First-principles data

Calculations on SiO2 in Fd-3m (+2.4% uniaxial strain along [111]) with Vashishta (force field) yield a lowest optical-branch frequency at the BZ center (negative for an imaginary mode) of -155.6 cm-1.
Calculations on B2 MgSc in Pm-3m (+1% uniaxial strain along [110]) with r2SCAN yield an average volume per atom of 23 Å^3/atom.